At the r2SCAN+rVV10 level, hexagonal Pt4CuSb3 in P6/mmm shows a net spin moment of 0.0 Bohr magnetons per atom.
According to r²SCAN, trigonal Th2Fe9Si in P3m1 has a bulk modulus K of 128 GPa.
At the HSE06 level, trigonal Gd3In5S12 in P3m1 shows a calculated band-gap energy of 1.7 eV.
According to r²SCAN, the (110) surface plane of cubic ZnGa6PbAs8 in F-43m has a γ_surf of 0.7 J/m^2.
At the r²SCAN level, the (201) surface plane of orthorhombic BaCaSi in Pnma shows a γ_surf of 0.7 J/m^2.
According to r2SCAN+rVV10, trigonal ZnMn3Te4 in P-3m1 has a ΔH_f of -0.5 eV atom⁻¹.
At the PET-MAD, anharmonic (SCPH), static frequency at 300 K, on a structure that the potential relaxed and DFT didn't level, YB3O6 in P-1 (temperature: 300) shows a lowest static optical phonon frequency at Γ (SCPH, ML potential, 300 K) of 60 cm⁻¹.
According to r2SCAN+U, tetragonal La2MgNiO5 in I4/mmm has a volume per atom of 13 Å3/atom.
According to r²SCAN, orthorhombic Y2Ge in Imma has a volume per atom of 26 Å3/atom.
At the r²SCAN level, the (0001) surface plane of hexagonal Ca3Ni5 in P6_3/mmc shows an E_vac − E_F of 3.2 eV.
At the vdW-DF-cx level, triclinic Tl2Sb2TeSeS2 in P-1 shows a D_calc of 6.63 g cm⁻³ and an energy relative to the most stable decomposition products of 47 meV/atom.
At the r2SCAN+U level, monoclinic Ti2Si2O7 in C2/m shows a ΔH_f of -3.1 eV atom⁻¹.